Within SG4, thallium at the tin position (next to 2 Ge, 1 Si and 1 Sn) in ordered Sn0.375Ge0.375Si0.25 (Pm) (on 1 of 12 sublattice sites) is found to have a density of electronic states g(E) within roughly 0.4 eV on either side of the Fermi level of 0.150 states/eV per atom.
A (100) surface slab of ordered W0.75Mo0.25C (~7 Å thick ({11-20} of the parent hexagonal lattice)) was studied in mBEEF, where its WF equals 4.53 eV.
Within HSEsol, the (110) surface of Sc2NiAl (P4/mmm) (11.3 Å film) is found to have a computed VBM–CBM gap of 0.00 eV.
The (110) surface of InSn2Sb (I-42d) (4.6 Å film) was studied in DFT-LDA, where its CBM depth below vacuum equals 4.37 eV.
Selenium at the bromine position (site 1 of 4) in Br3Mo (Pmmn) (on 1 of 24 sublattice sites) was studied in r²SCAN+rVV10, where its lattice parameter along the a axis equals 6.112 Å, its b equals 11.36 Å, its unit-cell parameter c equals 6.590 Å, its average of the 2 shortest interatomic distances from the doping site equals 2.444 Å and its relative variation of the volume per atom equals -0.441 %.
the Pt3Sr2Zn6 (10-10) surface (P-62m) (13.3 Å thick) was studied in r2SCAN meta-GGA, where its density of electronic states g(E) within roughly 0.2 eV on either side of the Fermi level equals 0.399 states/eV per atom.
the FePt2Ta (100) surface (I4/mmm) (7.7 Å thick) was studied in HSE06 hybrid DFT (remark: doubtful: it includes the strain energy of another functional's geometry), where its surface energy σ equals 2.66 J m⁻².
Within DFT (PBEsol), the AuMg3Pd2Sc3 (10-10) surface (P-62m) (18.7 Å thick) is found to have a surface energy σ of 1.26 J m⁻².
the CNNaS (010) surface (Pnma) (10.0 Å thick) was studied in HSE12s (remark: doubtful: it includes the strain energy of another functional's geometry), where its surface energy σ equals 0.14 J m⁻².
The (010) surface of Pb5S4Te (Immm) (12.1 Å film) was studied in r2SCAN meta-GGA, where its CBM depth below vacuum equals 3.11 eV.
The (010) surface of La2PdCu (Amm2) (5.9 Å film) was studied in vdW-DF-cx (remark: doubtful: it includes the strain energy of another functional's geometry), where its surface energy σ equals 1.33 J m⁻².
Within r2SCAN meta-GGA, Al8Co3Cu2 (Cmmm) is found to have a lattice parameter along the a axis of 8.011 Å, a b of 11.37 Å and a unit-cell parameter c of 4.024 Å.
Within DFT (PBEsol), the CaMg3 (10-10) surface (P63/mmc) (11.7 Å thick) (remark: doubtful) is found to have a density of electronic states g(E) within roughly 0.2 eV on either side of the Fermi level of 0.650 states/eV per atom.
Within r²SCAN+rVV10, gallium at the iron position in beta-FeLiO4P (on 1 of 4 sublattice sites) is found to have a total spin magnetic moment of the cell of 11 μ_B and a maximum spin magnetic moment on a single atom of 3.426 μ_B.
Within r²SCAN+rVV10+SOC, the (001) surface of Ru5PdGa6 (Immm) (12.7 Å film) is found to have a density of electronic states g(E) within roughly 0.2 eV on either side of the Fermi level of 0.805 states/eV per atom.
A neutral ruthenium-on-niobium antisite defect in MoNb2Ru9 (P4/mmm) (48-atom supercell) was studied in BEEF-vdW, where its density of electronic states g(E) within roughly 0.4 eV on either side of the Fermi level equals 1.063 states/eV per atom.
the CoMoTaTi (110) surface (F-43m) (8.7 Å thick) was studied in DFT (PBEsol), where its computed VBM–CBM gap equals 0.00 eV.
Within SevenNet-0 (machine-learned potential), sulfur at the oxygen position (site 4 of 5) in AlO5ScTi (Cmc21) (on 1 of 30 sublattice sites) is found to have an energy of substitution of 3.40 eV.
Zinc at the arsenic position (site 1 of 4) in anorpiment (As2S3) (on 1 of 16 sublattice sites) was studied in MACE-MPA-0+D3(BJ) (machine-learned potential), where its energy of substitution equals -0.03 eV.
Within r2SCAN meta-GGA, Au4Ba15Ga4Y (I4mm) is found to have a lattice parameter along the a axis of 8.087 Å and a unit-cell parameter c of 30.76 Å.
Within r2SCAN meta-GGA, silver at the nickel position in Al4CoCuNi2 (R-3m) (on 1 of 8 sublattice sites) is found to have a lattice parameter along the a axis of 4.089 Å, a unit-cell parameter c of 20.12 Å, an average of the 14 shortest interatomic distances from the doping site of 2.727 Å and a relative variation of the volume per atom of 2.254 %.
Within r²SCAN-L, BiLa3Se2 (P-3m1) is found to have a density of electronic states g(E) within roughly 0.2 eV on either side of the Fermi level of 0.519 states/eV per atom.
Within AM05, Y3GaSe4S2 (P1) (remark: doubtful: it includes the strain energy of another functional's geometry) is found to have a heat of formation of -1.69 eV atom⁻¹.
Within SCAN+rVV10, CdNaO2Rb (C2/c) is found to have an average volume per atom of 17.7 Å³ per atom.